| Compound | Symmetry | Case | Theory | Result |
|---|---|---|---|---|
| Ag16Sn7ReTe8S16 | Fmm2 | (010) surface | r2SCAN+rVV10 | surface energy σ 0.4 J/m² |
| WCr2(001) slab | I4/mmm | - | r²SCAN | surface energy σ 2.8 J/m² |
| VMo2O6 | P4_2/mnm | - | r2SCAN+U | V/N 11 Å3/atom |
| Pd16B3 | C2/c | - | RPBE | RPBE-calculated hydrogen adsorption energy ΔE_H* -0.39 eV |